## Y2Zr3Ni4 intermetallic (space group P21/c)
DFT-r2SCAN results
calculated energy band gap: 0.00 eV

## Ca2RuCu3Ge4 (space group P-4m2)
DFT-r2SCAN results
average Bader volume per Ca atom: 13.4 Å³
average Bader volume per Ru atom: 20.4 Å³
average Bader volume per Cu atom: 15.5 Å³
average Bader volume per Ge atom: 19.8 Å³

## MgCoRhSi (magnesium cobalt rhodium silicide) (space group F-43m)
DFT-r2SCAN results
absorption cross section per unit volume of a small sphere in water from 400 to 700 nm: 19 μm²/μm³
absorption cross section per unit volume of a small sphere in water from 700 to 1350 nm: 5.6 μm²/μm³

## Cu1 Lu1 S2 Se1 Sr1 (space group Cmcm)
DFT-r2SCAN results
occupied Se 4p band centre relative to the VBM: -3.18 eV
number of electrons in occupied 3p states per S atom: 5.0
occupied S 3p band centre relative to the VBM: -3.03 eV